pristine Cu(111), reaction PhPO3H2 → C6H6O3P* + H* (by C-H scission; PhPO3H2 = phenylphosphonic acid), 0.88 nm² cell by rev-vdW-DF2//r2SCAN+rVV10 (remark: r2SCAN+rVV10 missed its lab check on barriers) → activation barrier (from the adsorbed state) 1.80 eV, transition-state energy (relative to the separated reactants) 0.73 eV
the gas-phase dissociative electron attachment e⁻ + SnMe(OH)3 → Sn(OH)3 + CH3⁻ by PBE0-D3(BJ)//ωB97X-D3(BJ) (remark: not checked against measurements) → thermochemical threshold energy at 0 K 2.90 eV
β-Si₃N₄, nearest-neighbor Al(Si)–Si(N) pair, charge +2, on the N site with 3 Si at 1.73 Å by r2SCAN meta-GGA → Bader charge of Si (one atom 1.4 Å from the defect's centre) 0.65 e, Bader charge of N (one atom 1.4 Å from the defect's centre) -2.34 e, Bader charge of N (one atom 1.9 Å from the defect's centre) -2.28 e, Bader charge of N (one atom 2.0 Å from the defect's centre) -2.29 e, Bader charge of Si (one atom 2.7 Å from the defect's centre) 3.07 e, Bader charge of Si (one atom 2.9 Å from the defect's centre) 3.06 e
freestanding (001)-oriented brookite (Pbca) TiO₂ film 3 cation layers thick, indexed on a 9.2 × 5.4 × 5.1 Å cell, bare by r2SCAN on r2SCAN+rVV10 geometries (remark: not checked against measurements; it may have no barrier to the lower form; these methods wrongly put other TiO2 phases below rutile; only metastable) → energy relative to the bulk rutile (P42/mnm) phase 639.1 meV per cation
ZrAu₃ (space group Pmmn, orthorhombic), (101) top surface, current along [010], single crystal with fully diffuse surfaces, with the a axis shorter than b by r2SCAN + a Boltzmann size-effect model (remark: not checked against measurements; its bulk resistivity comes from a calculation that missed its lab check) → square-wire resistivity at 295 K (5 nm wide) 36.8 μΩ cm, square-wire resistivity at 295 K (10 nm wide) 28.3 μΩ cm, square-wire resistivity at 295 K (20 nm wide) 24.0 μΩ cm
polar o-phase (Pca21) HfO₂ (001) layer between two grounded Si-terminated NiSi₂ (001) contacts, 8 cation planes thick, fluorite-type NiSi2 strained to fit the film, abrupt single-domain model, polarization counted from cubic fluorite, planes counted from the interface that the polarization points away from by r2SCAN+rVV10 (remark: not checked against measurements; the electrode is strained by up to 6.7%; an electrode reconstructed) → mean cation Bader charge in cation plane 7 2.65 e, mean cation Bader charge in cation plane 8 2.32 e
wurtzite AlN with B on 8.33% of the cation sites and La on 8.33% of the cation sites, stress-free, one quasi-random Al40B4La4N48 cell by r2SCAN meta-GGA → longitudinal sound speed along c at open circuit 9.65 km/s
isolated neutral K–Ti atom pair, lowest electronic state found, classical scattering by the repulsive part of the potential, Ti striking K at rest, by laboratory energy by scalar-relativistic r2SCAN (remark: not checked against measurements) → nuclear stopping cross section (at 222 eV) 380 eV Å², nuclear stopping cross section (at 667 eV) 645 eV Å², nuclear stopping cross section (at 2224 eV) 1050 eV Å², nuclear stopping cross section (at 6673 eV) 1430 eV Å²
gaseous Zr(MeCp)2Me(OMe)⁻, doublet, anion of: methoxo(methyl)bis(methylcyclopentadienyl)zirconium by ωB97X-D3(BJ) (remark: the ion is at best metastable) → Hirshfeld charge on the Zr atom 0.44 e, least positive Hirshfeld charge on one methylcyclopentadienyl ligand -0.37 e, most positive Hirshfeld charge on one methylcyclopentadienyl ligand -0.36 e, Hirshfeld charge on the methyl ligand -0.35 e, Hirshfeld charge on the methoxo ligand -0.37 e, Hirshfeld spin population on the Zr atom 0.56
thermal ALD of TiSi₂ on Si-terminated C54 TiSi₂(111) using TiI₄ followed by SiH₂Cl₂, doses: 10 Pa for 2 s then 100 Pa for 10 s, with 5 s purges by a mean-field microkinetic model on RPBE//rev-vdW-DF2 (worse than guessing on published processes) (remark: this model missed its lab check; some by-products' volatility is assumed; saturation is unsure, as dense layers rebuild the surface; no growth of TiSi2; that may be false, as this functional puts deposition too far uphill; not yet steady) → net Si growth per cycle (200 °C) 0.00 atoms/nm², net Ti growth per cycle (200 °C) 0.00 atoms/nm²
wurtzite Al₀.₆₇Sc₀.₃₃N(0001) thin-film capacitor with its top and bottom Mo(110) electrodes shorted together, 8 cation planes thick, ordered alloy with zigzag chains of the rarer cation, bcc Mo strained to fit the film, abrupt single-domain model, planes counted from the interface that the polarization points away from by r2SCAN+rVV10 (remark: not checked against measurements) → out-of-plane polar cation-anion offset in cation plane 7 0.52 Å, out-of-plane polar cation-anion offset in cation plane 8 0.55 Å
oxygen interstitial (O_i) in amorphous Ga-Zn oxide with Ga:Zn = 5:1, at a site where it rests at charge 0 as a peroxide ion, with O bonded to Ga at 2.06 Å, Ga at 2.07 Å, and O bonded to Ga at 1.93 Å, Ga at 2.06 Å by HSE06 hybrid DFT (remark: a learned potential made the glass; not checked against measurements, and a related check on crystals missed; a single hole may be bound too weakly; one site in one model) → transition level below conduction band (0/-1) 1.05 eV, transition level below conduction band (-1/-2) 2.23 eV, transition level above valence band (0/-1) 2.30 eV, transition level above valence band (-1/-2) 1.12 eV
monoclinic HfO₂, Nᵢ, net spin 0 μB at charge +1 and 1 μB at charge 0, in a metastable form at charge +1 by HSE06 hybrid DFT → mass-weighted displacement ΔQ between the charge states (+1/0) 7.14 amu^½ Å, largest displacement of an atom between the charge states (+1/0) 0.95 Å
gaseous Hf(OMe), name: methoxohafnium by CCSD(T)//ωB97X-D3(BJ) (remark: not checked against measurements; spin-contaminated) → adiabatic ionization energy 6.15 eV
amorphous In-Ga-Zn oxide (In:Ga:Zn = 4:1:1), In atom (bonded to 6 O; 2.66 Å from the defect) at interstitial H (charge +1; as a hydroxyl; nearest metals In at 2.7 Å, In at 2.7 Å, In at 2.8 Å, In at 3.0 Å and In at 3.1 Å) by LAK on r2SCAN geometries (remark: such values missed their lab check, which had only other elements; a learned potential made the glass; the structure isn't a minimum in HSE06; includes a lasting rearrangement of the glass) → quadrupole coupling C_Q of ¹¹⁵In 142 MHz
gas-phase dissociative electron attachment e⁻ + LuMe → Lu + CH3⁻ by PBE0-D3(BJ)//ωB97X-D3(BJ) (remark: not checked against measurements; an atom's spin-orbit lowering may be too small) → thermochemical threshold energy at 0 K 3.17 eV